Computed values

When CuSnSb2 in Cmmm is calculated with HISS, the K_0 is 64 GPa.
We ran PET-OMAD-S+D3(BJ) (machine-learned potential) on Cl4TeW in P-1, no. 2 (remark: without LO-TO splitting) and found that its top zone-centre optical mode is 377 cm^-1.
We ran PBEsol on Ba2CaAl in P4mm and found that its θ_D from elastic constants is 164.2 K.
Experimentally, unstrained BMo (β, Cmcm) has a band gap of 0 eV (metallic, no gap). We ran r2SCAN on beta-BMo in Cmcm, no. 63 ((100) biaxial strain, ε = +3.6%) and found that its calculated band gap is 0.0 eV.
We ran PBEsol on AlAuSe2 in P2/c, no. 13 and found that its direction-averaged hole mass m_h (harmonic mean) is 0.371 m_e, its G_VRH is 24.69 GPa, its Hill-averaged Young's modulus is 65.62 GPa, its highest Gamma-point phonon wavenumber of the calculated cell is 375.8 cm^-1, its ν (Hill average) is 0.329 and its speed of sound (longitudinal, polycrystalline) is 3.624 km s⁻¹.
We ran HSE06 on Co2PdSn4 in R-3m, no. 166 and found that its heat of formation is 0.0 eV atom⁻¹.
When BaNiO8Si2Sr2 in P-3m1, no. 164 is calculated with PBEsol+U+SOC (remark: doubtful), the CBM effective mass is 4.80 m_e.
We ran PET-MAD-S 1.6 (machine-learned potential) on ordered Mg0.5Hg0.5S in I-42d, no. 122 and found that its G_VRH is 16.68 GPa, its Hill-averaged Young's modulus is 45.56 GPa, its elastic stiffness constant C11 is 67.63 GPa, its elastic stiffness constant C12 is 50.52 GPa, its elastic stiffness constant C13 is 50.44 GPa and its elastic stiffness constant C33 is 70.47 GPa.
We ran vdW-DF3-opt2 on Ga2AlN2Sb in Cm and found that its DOS within ~0.2 eV of E_F is 0.217 states/eV per atom.
When Cd2RaSb2 in P-3m1, no. 164 (4 GPa) is calculated with LDA, the DOS within ~0.2 eV of E_F is 0.037 states/eV per atom.
Measurements on O2W (P21/c) find a formation enthalpy of -570 kJ/mol (298 K). When O2W in I4/mmm, no. 139 is calculated with rVV10, the heat of formation is -1.6 eV atom⁻¹.
We ran r2SCAN on Ba4CuO6Pd in C2/m, no. 12 and found that its atomic volume is 17 Å³/atom.